DFT-PBEsol gives hexagonal molybdenum ruthenium nitride (MoRuN2) (space group P6_3/mmc, No. 194) a D(E) averaged from about 0.4 eV below to about 0.4 eV above EF of 0.710 states/eV per atom.

DFT (LDA) gives monoclinic Ge9Sn2Si (space group Cm, No. 8) a D(E) averaged from about 0.4 eV below to about 0.4 eV above EF of 0.056 states/eV per atom and an enthalpy of mixing ΔH_mix from the R3m end members Ge3Si and Ge3Sn of -1.311 meV per atom.

DFT (LDA) gives Br substituting for Se (site 5 of 7) in Pt5S3Se7 (space group P3m1) (14.3% Br) a D(E) averaged from about 0.4 eV below to about 0.4 eV above EF of 0.336 states/eV per atom.

DFT-PBE predicts that BaAlGe (space group P-6m2) has a D(E) averaged from about 0.4 eV below to about 0.4 eV above EF of 0.526 states/eV per atom.

DFT-r2SCAN predicts that rhombohedral platinum cobalt oxide (PtCoO2) (space group R-3m, No. 166) has a D(E) averaged from about 0.4 eV below to about 0.4 eV above EF of 0.174 states/eV per atom.

DFT (LDA) gives a Si dopant on an Al site in rhombohedral Ga-Al compound GaAl (space group R-3m, No. 166) (1 in 16) (remark: doubtful) a D(E) averaged from about 0.4 eV below to about 0.4 eV above EF of 0.399 states/eV per atom.

GFN1-xTB (tight binding) predicts that Sb substituting for Si (next to 2 Ge and 2 Si) in Si2CGe (space group Pmm2) (1 in 16) has a D(E) averaged from about 0.4 eV below to about 0.4 eV above EF of 0.140 states/eV per atom.

DFT-r2SCAN gives a sheet of NbMoSe4 a D(E) averaged from about 0.4 eV below to about 0.4 eV above EF of 0.520 states/eV per atom.

DFT-PBE predicts that a neutral Pt interstitial in Pt5CdAs (space group P4/mmm) (28-atom cell) (remark: doubtful: the average over energy may be far from the value at the Fermi level itself, and can even change the other way) has a D(E) averaged from about 0.4 eV below to about 0.4 eV above EF of 0.480 states/eV per atom.

DFT-r2SCAN gives a Zn dopant on a B site (next to 2 P and 2 Sb) in orthorhombic AlB3P2Sb2 (space group Cmm2, No. 35) (1 in 12) a D(E) averaged from about 0.4 eV below to about 0.4 eV above EF of 0.139 states/eV per atom.

BLYP gives trigonal Ir-Al compound IrAl (space group P3m1, No. 156) (under -3% of biaxial strain in the (0001) plane) a D(E) averaged from about 0.4 eV below to about 0.4 eV above EF of 0.537 states/eV per atom.

r2SCAN+D3(BJ) gives a P dopant on a S site (site 3 of 4) in monoclinic niobium molybdenum sulfide (NbMoS4) (space group Cm, No. 8) (1 in 24) a D(E) averaged from about 0.4 eV below to about 0.4 eV above EF of 0.490 states/eV per atom.

DFT-PBE predicts that a neutral P interstitial in InP3 (space group R-3m) (32-atom cell) has a D(E) averaged from about 0.4 eV below to about 0.4 eV above EF of 0.126 states/eV per atom.

DFT-PBE gives a neutral interstitial F atom in cubic Ga4P3N (space group P-43m, No. 215) (32-atom cell) (remark: doubtful) a D(E) averaged from about 0.4 eV below to about 0.4 eV above EF of 0.162 states/eV per atom.

DFT-r2SCAN predicts that a Hf dopant on a Ta site (8-fold site) in tetragonal tantalum ruthenium boride (Ta3Ru5B2) (space group P4/mbm, No. 127) (1 in 12) has a D(E) averaged from about 0.4 eV below to about 0.4 eV above EF of 0.181 states/eV per atom.

RPBE predicts that hexagonal NbSiC2 (space group P6_3mc, No. 186) has a D(E) averaged from about 0.4 eV below to about 0.4 eV above EF of 0.398 states/eV per atom.

DFT-PBEsol gives rhombohedral InGaNAs (space group R3m, No. 160) a D(E) averaged from about 0.4 eV below to about 0.4 eV above EF of 0.319 states/eV per atom.

DFT-r2SCAN predicts that a Co dopant on a Fe site in monoclinic iron nickel boride (FeNi3B4) (space group Pm, No. 6) (1 in 4) has a D(E) averaged from about 0.4 eV below to about 0.4 eV above EF of 0.324 states/eV per atom, a near-EF spin polarization of -6.60 %, a total magnetization of the cell of 4.301 μB and a largest atomic spin magnetic moment of 1.635 μB.

DFT-PBEsol gives an In dopant on an Al site in trigonal titanium tantalum aluminum carbide (TiTaAlC) (space group P-3m1, No. 164) (1 in 8) a D(E) averaged from about 0.4 eV below to about 0.4 eV above EF of 0.317 states/eV per atom.

DFT-PBE gives monoclinic ScGeSbTeSe3 (space group Pm, No. 6) (remark: doubtful) a D(E) averaged from about 0.4 eV below to about 0.4 eV above EF of 0.105 states/eV per atom.

DFT-PBE predicts that tetragonal chromium disilicide (CrSi2) (space group I4/mmm, No. 139) has a D(E) averaged from about 0.4 eV below to about 0.4 eV above EF of 0.153 states/eV per atom.

WC predicts that hexagonal thorium ruthenium boride (ThRu3B2) (space group P6/mmm, No. 191) has a D(E) averaged from about 0.4 eV below to about 0.4 eV above EF of 0.691 states/eV per atom.

DFT-PBE gives cubic Li-In compound LiIn (space group Pm-3m, No. 221) a D(E) averaged from about 0.4 eV below to about 0.4 eV above EF of 0.325 states/eV per atom.

DFT-PBE gives an In dopant on an Ag site in trigonal Li-Ag compound LiAg2 (space group P-3m1, No. 164) (1 in 18) (remark: doubtful) a D(E) averaged from about 0.4 eV below to about 0.4 eV above EF of 0.241 states/eV per atom.

PBE+D3(BJ) gives a Cl dopant on a S site in trigonal Pt2SSe3 (space group P3m1, No. 156) (1 in 4) a D(E) averaged from about 0.4 eV below to about 0.4 eV above EF of 0.296 states/eV per atom.

DFT-PBEsol predicts that a neutral Al-on-Co antisite in rhombohedral cobalt aluminide (CoAl) (space group R-3m, No. 166) (32-atom cell) has a D(E) averaged from about 0.4 eV below to about 0.4 eV above EF of 0.857 states/eV per atom, a near-EF spin polarization of -21.90 % and a largest atomic spin magnetic moment of 0.634 μB.

DFT-PBEsol gives a Sc dopant on a Hf site in MgZn2-type HfAl2 (1 in 12) a D(E) averaged from about 0.4 eV below to about 0.4 eV above EF of 0.378 states/eV per atom.

DFT (LDA) predicts that TiRu (space group R-3m) has a D(E) averaged from about 0.4 eV below to about 0.4 eV above EF of 0.289 states/eV per atom.

r2SCAN+rVV10 gives monoclinic tantalum niobium phosphide (TaNbP2) (space group Cm, No. 8) a D(E) averaged from about 0.4 eV below to about 0.4 eV above EF of 0.187 states/eV per atom.

DFT-PBEsol gives orthorhombic GeCu2O4 (space group Fddd, No. 70) a D(E) averaged from about 0.4 eV below to about 0.4 eV above EF of 0.508 states/eV per atom.

DFT-PBEsol gives N substituting for O in CuO (space group P63mc) (1 in 18) a D(E) averaged from about 0.4 eV below to about 0.4 eV above EF of 1.000 states/eV per atom.

GFN1-xTB (tight binding) gives a neutral native Ti interstitial in corundum-type titanium(III) oxide (space group R-3c, No. 167) (40-atom cell) a D(E) averaged from about 0.4 eV below to about 0.4 eV above EF of 1.502 states/eV per atom.